Computed values

crystal  space group  functional  remark  surface formation energy [J/m²]
(001)-oriented MgGeV2O8 surface  P-4, no. 81  r²SCAN  may be polar  1.94